Calculated properties

PBEsol gives Al4CoCu2 (space group R-3m, No. 166) an E_form of -0.1 eV/atom.

PBEsol gives Au3In2Pt (space group C2/m, No. 12) an E_form of -0.2 eV/atom.